DFT results

HISS predicts that an O vacancy near the SiO<sub>2</sub>/Al<sub>0.25</sub>Ga<sub>0.75</sub>N interface, polar faces of Al<sub>0.25</sub>Ga<sub>0.75</sub>N (Al<sub>0.25</sub>Ga<sub>0.75</sub>N(0001) metal face/a-SiO<sub>2</sub> interface 1, 1.4 Å into the SiO<sub>2</sub>, mixed site with 1 Ga and 2 Si bonds) (remark: one site in one model; a metastable level in HSE06; includes a wider rearrangement of the stack; not converged with the cell's size; the same calculation in HSE06 missed its lab check) has an ε(0/-1) − E<sub>VBM</sub>, Al<sub>0.25</sub>Ga<sub>0.75</sub>N of 4.29 eV.
HSE gives an O vacancy with 2 N in place of 2 O beside it near the interface of Al2O3 on Al0.25Ga0.75N(0001) (0.8 Å from the Ga-face Al<sub>0.25</sub>Ga<sub>0.75</sub>N (0001) interface (interface 1) into the amorphous Al<sub>2</sub>O<sub>3</sub>) (remark: one site in one model; this method missed its lab check) an ε(+1/0) − E<sub>VBM</sub>, Al<sub>0.25</sub>Ga<sub>0.75</sub>N of 1.43 eV and an ε(0/-2) − E<sub>VBM</sub>, Al<sub>0.25</sub>Ga<sub>0.75</sub>N of 3.53 eV.
HISS gives a •N≡Si2Ga dangling bond with the N replaced by O, near the interface of Si<sub>3</sub>N<sub>4</sub> on polar-face Al<sub>0.25</sub>Ga<sub>0.75</sub>N (1.4 Å on the a-Si<sub>3</sub>N<sub>4</sub> side of interface 1, Al<sub>0.25</sub>Ga<sub>0.75</sub>N(0001) metal face) (remark: one site in one model; the defect moves or rebonds away from this site; its depth differs with its charge; the same calculation in HSE06 missed its lab check) an ε(0/-2) − E<sub>VBM</sub>, Al<sub>0.25</sub>Ga<sub>0.75</sub>N of 4.37 eV.